Simulation summary

Compound, Space group, Method, Refractive index at 589 nm (along a), Refractive index at 589 nm (along b), Refractive index at 589 nm (along c)
Tl3VO4, Imm2, r2SCAN shifted to the HSE06 gap, 2.43, 2.43, 2.33